Compound & Space group & Case & Theory & Remark & Result \\
\hline
Pd cluster with 4 atoms on Al(111) & - & unreacted with the surface & RPBE & the same calculation in r2SCAN+rVV10 missed its lab check; a larger cell may hold a lower, longer shape; rests on an intact structure that is metastable against reacting with the surface & energy of the non-flat (heaped or upright) geometry referenced to the flat-lying geometry 1.63 eV \\
corundum (aluminum(III) oxide) & - & substitutional calcium impurity at the aluminum site next to a substitutional carbon impurity at the aluminum site, charge -2, atom: C with 2 O at 1.32 to 1.40 Å, 1 Al at 2.25 Å and 1 Ca at 2.79 Å, part of the defect & r2SCAN ΔSCF & such values missed their lab check & C 1s BE shift due to initial-state effects, relative to the C-on-Al defect at q = +1 -4.76 eV \\
wz-Al$_{0.75}$Sc$_{0.25}$N:Ca,Si with 2.08% Ca and 2.08% Si as percentages of all cation sites & - & stress-free, one quasi-random Al34Sc12SiCaN48 cell, uniform polarization reversal through the layered hexagonal structure & DFT (LDA) & not checked against measurements & polarization switching barrier 91.4 meV per formula unit; relative energy of the reversed state (initial state = 0, dopants not redistributed) 11.1 meV per formula unit; P$_{sp}$ (half the switching charge along c) 117.1 μC/cm² \\
amorphous GaZnO_x (Ga/Zn = 1/5) & - & O atom (of a hydroxyl; neighbours Zn at 2.00 Å (which has 4 O), Zn at 2.11 Å (4 O), Zn at 2.14 Å (4 O); H at 0.972 Å; 0.97 Å from the defect) at interstitial H (charge +1; as a hydroxyl; nearest metals Zn at 2.4 Å, Zn at 2.5 Å, Zn at 2.5 Å, Zn at 2.6 Å and Zn at 2.6 Å), 1 eV broadening, energy scale calibrated to ZnO's measured peak & r2SCAN with a full core hole & not checked against measurements; a learned potential made the glass & O K-edge XANES peak height (absolute cross section, peak 1 of 3) 1.12 Mb; σ$_{peak}$ (O K-edge, 2nd of 3 peaks) 1.28 Mb; photoabsorption cross-section σ at the 3rd of 3 O K-edge peaks 0.39 Mb \\
amorphous InZnO_x (In/Zn = 1/5) & - & Zn atom (neighbours O at 1.94, 1.97 and 2.01 Å; H at 1.63 Å; nearest metal Zn at 2.86 Å; 1.63 Å from the defect) at an O vacancy holding two H (charge 0; as two H on metals; the missing O was bonded to 2 In and 2 Zn; nearest metals Zn at 2.1 Å, Zn at 2.1 Å, In at 2.2 Å, In at 2.8 Å and Zn at 3.2 Å) & r2SCAN ΔSCF & not checked against measurements; a learned potential made the glass & core-electron binding energy shift ΔCEBE of Zn 2p from the Zn mean in the defect-free film 0.03 eV \\
HfZrO$_4$ (hafnium zirconate) & No. 7 & substitutional rhodium impurity at the hafnium site, net spin 2 μB at charge +1 and 1 μB at charge 0 & DD-r2SCAN & such values missed their lab check & spectral width of the emission at T = 0 K (e⁻ capture, initial q = +1) 0.50 eV \\
gas-phase reaction Hf(CH3O)(MeCp)2(CH3) + cyclo[OSiH2OSiH2OSiH2] → Hf(OSiH2OSiH2OSiH2(cyclo[C(CH3)CHCHCHCH]))(CH3O)(MeCp)(CH3) & - & second reactant: a molecular model of a siloxane ring of three Si; surface modeled: silica & ωB97M-V//ωB97X-D3(BJ) & not checked against measurements & Δ$_r$H(298 K) 41.6 kJ mol⁻¹; Gibbs free energy of the products relative to the reactants at 100 °C and 1 bar 99.2 kJ mol⁻¹; Gibbs free energy of the products relative to the reactants at 200 °C and 1 bar 116.3 kJ mol⁻¹; Gibbs free energy of the products relative to the reactants at 300 °C and 1 bar 133.5 kJ mol⁻¹; Gibbs free energy of the products relative to the reactants at 400 °C and 1 bar 150.7 kJ mol⁻¹ \\
I-adsorbed Si(111) (θ = 5.2 I/nm², clean starting surface: 2×2 with adatoms and rest atoms) & - & removal of one surface atom as SiI4(g), 1.53 nm² cell & rev-vdW-DF2//r2SCAN+rVV10 & not checked against measurements; a rebuilt layer, which a real surface needn't reach; an upper bound & minimum removal energy over the sites sampled, any ligands coming from the surface 6.68 eV \\
CH$_2$ adsorbed on Mo(110) with a precoverage of 3.6 PF$_3$ nm⁻² & - & 1.12 nm² cell & optB88-vdW//rev-vdW-DF2 & the same calculation in rev-vdW-DF2 missed its lab check on clean surfaces & formation energy relative to CH$_4$(g) and H$_2$(g) 0.19 eV; ΔΔE_ads vs. clean surface (positive = weaker binding) -0.12 eV \\
amorphous SiO2 with 4.1 OH per nm² & - & those unreacted O-H bonds that were held in place (1 per cell) around the step O-H* + O-HfCl3* → (O)2HfCl2* + HCl (earlier: HfCl4 binds at O-H and loses Cl as HCl), 1.5 nm² cell & finite-field PBEsol & not checked against measurements; one small patch, and a learned potential made the glass; each bond is taken as a local mode & summed IR stretch intensity (before the step, E ⊥ surface) 0.0 km/mol \\
In-Ga-Zn oxide (amorphous, 3:1:1 metal atomic ratio) & - & O atom (bonded to 2 In and 1 Ga at 1.86 to 2.18 Å) (the higher in coupling of 2 such), defect-free, quenched sample 5 & HSE06 on r2SCAN geometries & such values missed their lab check; a learned potential made the glass & ¹⁷O NMR quadrupolar coupling parameter C_Q 5.23 MHz \\
O-O-bond-conserving cleavage of the Si-N bond of Si(OH)3-NHSi(OH)3 by anionic HO2⁻ in water (cluster model of silicon nitride) & - & 3 further explicit waters, etchant at 1 mol/L, associative path & PBE0-D3(BJ)/SMD//B3LYP-D4 & this method missed its lab check; ωB97M-V's Si-N barriers are far below those from measured etch rates & Δ‡G at 25 °C (greatest increase from the reactants or any preceding local minimum) 47.6 kJ mol⁻¹; log10 k (Eyring, per bond, k in s⁻¹, 25 °C, 1 M etchant) 4.5 \\
B3-type Al$_{0.67}$Sc$_{0.33}$N with cation-site occupancies of 2.08% Zn and 2.08% Ti & - & stress-free, one quasi-random Al30Sc16TiZnN48 cell & HSE06 on r2SCAN+rVV10 geometries & not checked against measurements & VBO vs. wurtzite phase, anion-site alignment 0.02 eV; E$_{CBM}$ − E$_{CBM}$(wurtzite), aligned at the anions -0.51 eV \\
t-ZrO$_2$ (space group P42/nmc) with 1.56% of the anion sites occupied by S & - & stress-free, Zr32O63S cell & r2SCAN+rVV10 & the tetragonal cell is distorted, and is tetragonal only on average & ECN(Zr) 6.4; average bond length l$_{av}$ of Zr 2.147 Å; ECN(O) 3.2; average bond length l$_{av}$ of O 2.146 Å; ECN(S) 3.8; average bond length l$_{av}$ of S 2.485 Å \\
reaction Ti(C6H6)2* → Ti(cyclo[CCHCHCHCHCH])(C6H6)* + H* on Si/Ti-terminated C54-TiSi2(131) (axes a < b < c) & - & - & harmonic transition-state theory on optB88-vdW//rev-vdW-DF2 & the same calculation in rev-vdW-DF2 missed its lab check on barriers; the barrier may be too low, as DFT didn't follow the whole path & base-10 logarithm of the forward reaction rate constant in s⁻¹ at 200 °C 6.6; base-10 logarithm of the forward reaction rate constant in s⁻¹ at 300 °C 7.4; base-10 logarithm of the forward reaction rate constant in s⁻¹ at 400 °C 8.0; log10 of the reverse rate constant in s⁻¹ at 300 °C, per site at unit coverages -6.8; log10 of the reaction probability per incident gas molecule at 300 °C 0.0 \\
gaseous Ir(EtCp)(cod) & - & name: (1,5-cyclooctadiene)(ethylcyclopentadienyl)iridium & G0W0@ωB97X-D3(BJ)//ωB97X-D3(BJ) & not checked against measurements & binding energy of occupied level 19, counted from the highest, with levels of like energy grouped 16.8 eV; binding energy of occupied level 20, counted from the highest, with levels of like energy grouped 17.7 eV; binding energy of occupied level 21, counted from the highest, with levels of like energy grouped 17.8 eV; binding energy of occupied level 22, counted from the highest, with levels of like energy grouped 18.1 eV; binding energy of occupied level 23, counted from the highest, with levels of like energy grouped 19.0 eV; binding energy of occupied level 24, counted from the highest, with levels of like energy grouped 20.4 eV \\